Compound, Case, Theory, Remark, Result
monoclinic Hf0.5Zr0.5O2 (P21/c), "epitaxial constraint: polar phase (011), biaxial strain +2%, orientation of lowest energy for this phase, 1 SQS, Hf16Zr16O64", r2SCAN+rVV10, -, mean Born effective charge of Hf 5.21 e; mean Born effective charge of Zr 5.28 e; mean Born effective charge of O -2.62 e
monoclinic (P21/c) Hf0.5Zr0.5O2 with uncompensated vacancies on 6.25% of the O sites, "stress-free, one quasi-random Hf16Zr16O60 cell", r2SCAN+rVV10, -, mean Born effective charge of Hf 5.33 e; mean Born effective charge of Zr 4.77 e; mean Born effective charge of O -2.69 e
tetragonal (P42/nmc) HfO2, "clamped to the polar phase's (001) plane at -2% biaxial strain, in its own lowest orientation", r2SCAN+rVV10, -, mean Born effective charge of Hf 5.27 e; mean Born effective charge of O -2.64 e
t-HfO2 (space group P42/nmc) with uncompensated vacancies on 1.56% of the O sublattice, "epitaxially constrained to the polar phase's 0% biaxially strained (001) plane, in its own most stable orientation, Hf32O63 cell", r2SCAN+rVV10, -, mean Born effective charge of Hf 5.22 e; mean Born effective charge of O -2.65 e
"oxygen-deficient m-HfO2, S.G. P21/c, 3.12% of the oxygen sublattice vacant without charge compensation", "epitaxially constrained to the polar phase's +2% biaxially strained (111) plane, in its own most stable orientation, Hf32O62 cell", r2SCAN+rVV10, -, mean Born effective charge of Hf 5.08 e; mean Born effective charge of O -2.62 e
t-HfO2 (space group P42/nmc) with uncompensated vacancies on 1.56% of the O sublattice, fully relaxed Hf32O63 supercell, r2SCAN+rVV10, -, mean Born effective charge of Hf 5.24 e; mean Born effective charge of O -2.66 e
monoclinic (P21/c) Hf0.5Zr0.5O2 with N on 1.56% of the anion sites and F on 1.56% of the anion sites, "relaxed lattice parameters and positions (zero stress), one Hf16Zr16O62NF SQS, no configurational averaging", r2SCAN+rVV10, -, mean Born effective charge of Hf 5.16 e; mean Born effective charge of Zr 5.24 e; mean Born effective charge of O -2.61 e; mean Born effective charge of N -3.16 e; mean Born effective charge of F -1.60 e
N-doped tetragonal (P42/nmc) HfO2 with N on 6.25% of anion sites and charge-compensating O vacancies on 3.12% of O sites, fully relaxed Hf32O58N4 supercell, r2SCAN+rVV10, "the tetragonal cell is distorted, and is tetragonal only on average", mean Born effective charge of Hf 5.18 e; mean Born effective charge of O -2.64 e; mean Born effective charge of N -3.19 e
polar orthorhombic (Pca21) Hf0.5Zr0.5O2 with S on 3.12% of the anion sites, "relaxed lattice parameters and positions (zero stress), one Hf16Zr16O62S2 SQS, no configurational averaging", r2SCAN+rVV10, -, mean Born effective charge of Hf 5.23 e; mean Born effective charge of Zr 5.35 e; mean Born effective charge of O -2.67 e; mean Born effective charge of S -1.94 e